Formula  Space group  System  Method  Remark  Result
β-Si3N4(0001) with 6.0 NH2 and 6.0 NH per nm²  -  band of the Si-N stretch of NH2 bonded to Si (mixed with the motion of the slab's own bonds; 5 modes per cell) at the reacting site before the step Ru(dmbd)(CO)3 → Ru(dmbd)(CO)2* + CO (dmbd = 2,3-dimethylbutadiene), 1.5 nm² cell  PBEsol  such values missed their lab check in r2SCAN+rVV10  harmonic wavenumber (intensity-weighted mean) 824 cm-1
wurtzite BeO  P63mc  P on Be's site, charge +1  r²SCAN + T-matrix  not checked against measurements; the defect's scattering is probably a little low; a charged defect's resonance can depend on the cell's size  lowest resonant phonon-scattering frequency (sharp or broad, from the scattering phase shifts) 3.0 THz
the reaction CH2CHN(CH2)CH2* → CH2CHNCH2* + CH2* on Al-terminated Ni2Al3(10-11)  -  -  RPBE//rev-vdW-DF2  not checked against measurements  reaction energy (each species adsorbed separately) -1.06 eV
amorphous Al2O3/amorphous InGaZnO4 heterostructure  -  O atom (bonded to 3 Al at 1.78 to 1.84 Å; 2.4 Å from the defect's centre; 5.3 Å into the amorphous Al2O3 from the other interface) at an O vacancy (charge 0; 5.1 Å into the amorphous Al2O3 from the interface) in a stack  r²SCAN ΔSCF on HSE06 geometries  atoms' shifts narrowly missed their lab check; one small model of the interface  core-level O 1s binding-energy shift (relative to the same atom without the defect) -0.01 eV
bare AlN(10-10)  -  band of the antisymmetric N-C stretch of CH3 bonded to N (mixed with the rock of CH3 bonded to N; the 2nd highest in wavenumber of 3 such; one mode per cell) at the reacting site after the step Hf(NMe2)4 → Hf(NMe2)3* + NMe2*, 0.9 nm² cell  PBEsol  the product may have lower forms  mean length of the stretching bonds 1.461 Å
H_i in a-In-Sn-O (In:Sn = 9:1)  -  153-atom sample no. 2  r²SCAN + transition-state theory  a learned potential made the glass; not checked against measurements  ratio of the proton's diffusivity to the deuteron's (at 100 °C) 1.9; ratio of the proton's diffusivity to the deuteron's (at 200 °C) 1.6; ratio of the proton's diffusivity to the deuteron's (at 300 °C) 1.5; ratio of the proton's diffusivity to the deuteron's (at 400 °C) 1.4
amorphous InGaZnO4 of low density (5.24 g/cm³)  -  O atom (neighbours Ga at 1.80 Å (which has 4 O), Zn at 1.96 Å (2 O), In at 2.07 Å (6 O); 2.76 Å from the defect) at an O vacancy with one H 2.4 Å away (charge -1; as H on metal; the missing O was bonded to 1 Ga and 2 Zn; the metals nearest to the vacant site are Zn at 1.5 Å, Ga at 1.6 Å, Zn at 1.6 Å, Zn at 3.5 Å and Ga at 3.6 Å)  HSE06 on r²SCAN geometries  such values missed their lab check; a learned potential made the glass; metals trap two of the electrons, and in HSE06 such forms are almost never as stable as charge +1  quadrupole coupling C_Q of ¹⁷O 5.23 MHz; field-gradient asymmetry η 0.60
amorphous Ga-Zn-O with Ga:Zn = 1:1  -  Ga atom (bonded to 4 O; 3.80 Å from the defect) at an O vacancy holding one H (charge +1; as H on metal; the missing O was bonded to 1 Ga and 2 Zn; nearest metals Zn at 1.6 Å, Zn at 1.9 Å, Ga at 2.8 Å, Ga at 3.2 Å and Ga at 3.4 Å)  r2SCAN  such values missed their lab check; a learned potential made the glass; includes a lasting rearrangement of the glass  quadrupole coupling C_Q of ⁷¹Ga -17.1 MHz; field-gradient asymmetry η 0.49
hydroxylated hexagonal (wurtzite) ZnO(10-10) with terminal OH at 3.0, bridging OH at 3.0 and H2O at 3.0 per nm²  -  O atom (in C5H7O2; bonded to C, and to Zn of the surface; one of 2 alike) of reacted acetylacetone (enol) (split into C5H7O2 (on Zn) and H (on O)), coverage 0.75 per nm²  r²SCAN+rVV10  other products may be lower  bond length O-C 1.26 Å; bond length O-Zn (to the surface) 2.16 Å; height above the adsorbate-free surface's top heavy atom 0.1 Å
fluorinated monoclinic ZrO2(-111), with 18.0 F per nm²  -  reaction Zr(C2H5)* + F* + C2H6(g) → Zr(C2H5)2* + HF(g) at a top Zr atom (originally bonded to 6 F; already out on the surface, 6.4 Å from its lattice site), in a rebuilt form of the surface, 1.33 nm² cell  r²SCAN+rVV10  not checked against measurements; includes a rearrangement of the surface; the surface has many rebuilt forms, and lower ones may exist; the surface is metastable, as it has a lower form  reaction energy of the ligand's uptake 2.70 eV
amorphous In-Ga-Zn oxide (In:Ga:Zn = 2:1:2)  -  Zn atom (bonded to 4 O; 3.85 Å from the defect) at interstitial H (charge -1; as a hydroxyl; nearest metals In at 2.6 Å, In at 2.6 Å, Zn at 2.8 Å, In at 2.9 Å and Zn at 3.1 Å)  HSE06 on r²SCAN geometries  such values missed their lab check; a learned potential made the glass; it may ionize in a larger cell; metals trap two of the electrons, and in HSE06 such forms are almost never as stable as charge +1  quadrupole coupling C_Q of ⁶⁷Zn -25.1 MHz
bare Cu(100) surface  -  ordered monolayer of the phosphonic acid C6H6F9O3P (R-PO(OH)2 → RPO3H* + ½ H2, R = 1H,1H,2H,2H-perfluorohexyl), 3.16 molecules per nm², 1 per cell  optB88-vdW on rev-vdW-DF2 geometries  this kind of calculation missed its lab check; such changes were mostly too negative; noisy by about 0.05 eV  change in work function on coating -0.38 eV
NbAs  I41md  free-standing 2.95 nm thick (001) film, 20 atomic layers, unlike faces with the top one Nb-terminated, with 8.3 H atoms/nm² adsorbed in an ordered layer on the top face  PBEsol on rescaled r²SCAN geometries  not checked against measurements  adsorption energy per H atom (against ½ H2, negative if bound, without zero-point energy) -0.91 eV
adsorbate-free cubic-phase TaN(100) with structural distortion  -  C atom (bonded to 3 H and N; C-N 1.44 Å; one of 7 alike) of intact adsorbed Sn(NMe2)4, coverage 0.65 per nm²  r²SCAN+rVV10  the thin slab distorts; the surface is metastable, as it has a lower form; at best metastable, as a reacted form is lower  shortest bond length C-H 1.09 Å; longest bond length C-H 1.12 Å; height above the adsorbate-free surface's top heavy atom 2.7 Å
carbon dangling bond back-bonded to three silicon atoms near the interface of Al2O3 with the (0001) face of 4H-SiC  -  0.9 Å into the 4H-SiC from interface 2, the C face, (000-1), of 4H-SiC against Al2O3, total charge +1, reaction: C-H → bare C + H in a nearby bond  r²SCAN + harmonic transition-state theory  one path at one site in one model; the bonds that change differ from those named; only H's modes are counted; no tunnelling; the same calculation in HSE06 missed its lab check  kinetic isotope effect on the reverse rate, hydrogen over deuterium (at 125 °C) 3.2; kinetic isotope effect on the reverse rate, hydrogen over deuterium (at 400 °C) 2.1
amorphous In-Ga-Zn-O (In:Ga:Zn = 2:3:1)  -  Zn atom (bonded to 5 O; 3.60 Å from the defect) at an O vacancy holding one H (charge +1; as H on metal; the missing O was bonded to 1 In and 2 Ga; nearest metals Ga at 1.6 Å, In at 2.5 Å, Ga at 2.8 Å, Ga at 2.8 Å and In at 3.2 Å)  HSE06 on r²SCAN geometries  such values missed their lab check; a learned potential made the glass; includes a lasting rearrangement of the glass  quadrupole coupling C_Q of ⁶⁷Zn -23.1 MHz
MnCl2(10-14)  -  reaction Mn(CH3CN)2* + 2 Cl* → Mn vacancy + MnCl2(CH3CN)2(g) at a top Mn atom (originally bonded to 5 Cl), 1.58 nm² cell  HSE06-D3(BJ)//r²SCAN+rVV10  not checked against measurements; a state may be metastable  desorption energy of the etch product 2.88 eV
polar orthorhombic (Pca21) HfO2 with Y on 6.25% of the cation sites and compensating vacancies on 1.56% of the O sites  -  (001) film at +3% biaxial strain, one quasi-random Hf30Y2O63 cell, lowest unconstrained path found for polarization reversal in 32 formula units  PBEsol  not checked against measurements; the path passes a structure below both polar states; its saddle is one of uniform reversal  switching barrier 15.9 meV per formula unit
amorphous In-Ga-Zn-O (In:Ga:Zn = 4:2:3)  -  H atom (of a hydroxyl; nearest O at 0.973 and 2.35 Å; its O has Zn at 1.99 Å (which has 4 O), In at 2.24 Å (4 O), In at 2.44 Å (6 O)) at interstitial H (charge -1; as a hydroxyl; nearest metals Zn at 2.4 Å, In at 2.7 Å, In at 2.8 Å, In at 2.8 Å and Ga at 3.4 Å)  HSE06 on r²SCAN geometries  such values missed their lab check, which had only other elements; a learned potential made the glass; it may ionize in a larger cell; metals trap two of the electrons, and in HSE06 such forms are almost never as stable as charge +1; includes a lasting rearrangement of the glass  quadrupole coupling C_Q of ²H 0.281 MHz; field-gradient asymmetry η 0.03
Al0.25Ga0.75N grown pseudomorphically on GaN(0001)  -  Al atom (bonded to 3 N at 1.85 to 1.86 Å; 2.0 Å from the defect's centre; 3.5 Å into the Al0.25Ga0.75N from the interface at the N face (000-1) of GaN) at an N vacancy (charge +1; 4.1 Å into the Al0.25Ga0.75N from the interface at the N face (000-1) of GaN) in a stack  HSE06 ΔSCF  atoms' shifts narrowly missed their lab check; one small model of the interface; the alloy is an ordered stand-in; the frozen core made Al's shifts 12% off in test molecules  core-level Al 2p binding-energy shift (relative to the mean line inside the Al0.25Ga0.75N without the defect) 0.80 eV
In–O bond cleavage in In(OH)F(H2O)-OIn(OH)2(H2O) (a cluster model of In2O3) by HF2⁻ in aqueous solution  -  3 further explicit waters, etchant at 1 mol/L, a path on which the metal first binds the new group  ωB97M-V/C-PCM//B3LYP-D4  this method missed its lab check; includes the metal's uptake of water; the metal may hold too few waters; forms with a further bridge, which can be much lower, were left out  Gibbs energy of the first transition state relative to the separated reactants (In-F forms, 25 °C) -76.2 kJ/mol; Gibbs energy of the first intermediate relative to the separated reactants (with the bond whole and a new group other than water on the metal, 25 °C) -122.9 kJ/mol; Gibbs energy of the second transition state relative to the separated reactants (In-F forms, 25 °C) -86.3 kJ/mol; Gibbs energy of the second intermediate relative to the separated reactants (with the bond whole and a new group other than water on the metal, 25 °C) -134.2 kJ/mol; Gibbs energy of the third transition state relative to the separated reactants (In-O breaks, 25 °C) -85.5 kJ/mol
molybdenum silicide (Mo3Si)  Pm-3n  N at a vacancy trap on the Mo sublattice, N next to 1 Si and 3 Mo, including the vacancy's formation, N taken from N2 gas, removed Mo referred to the pure element  PBEsol on rescaled r²SCAN geometries  not checked against measurements  solution energy (without zero-point energy) 2.69 eV; solution energy (with zero-point energy from r2SCAN) 2.70 eV
breaking of the Ge–O bond of cluster Ge(GeH3)3–OGeH3 (model of the native oxide on germanium) by H3PO4 in water  -  3 further explicit waters, etchant at 1 mol/L, an alternative to the lowest path found, direct path with no adduct  ωB97M-V/C-PCM//B3LYP-D4  this method missed its lab check  Gibbs energy barrier at 25 °C (largest rise from the reactants or any minimum reached first) 80.7 kJ/mol
α-cristobalite SiO2(101) surface with 4.9 single silanol groups per nm²  -  band of the wag of NH2 bonded to Hf and N (mixed with the bend of OH bonded to Hf and Si; one mode per cell) at the reacting site after the step O-HfCl3* + N2H4 → O-HfCl2(NHNH2)* + HCl (earlier: HfCl4 binds at O-H and loses Cl as HCl), 1.6 nm² cell  PBEsol  not checked against measurements; another conformer than in r2SCAN+rVV10; the product may have lower forms  infrared intensity (per cell, field normal to the surface) 170 km/mol